W$_{2}$Se$_{3}$S (P6$_{3}$/mmc, #194)
functional: HSE06
volume: 22.5 Å3/atom

Ru$_{3}$Co(10-11) (P6$_{3}$/mmc, #194)
functional: r2SCAN
vacuum work function: 4.71 eV